DFT results

Crystal, Space group, Functional, Calculated band-gap energy [eV]
cubic F1 Ne63, Fm-3m, rev-vdW-DF2, 0.00